Simulation summary

1. Ca2N (R-3m): PBE net moment 0.00 μB per atom
2. AgTeI (P41): r2SCAN+rVV10 net moment 0.00 μB per atom
3. Al1 Li7 Si2 (R-3m): PBE net moment 0.00 μB per atom
4. F4 Mn1 Zn1 (Pnc2): r2SCAN+U net moment 0.00 μB per atom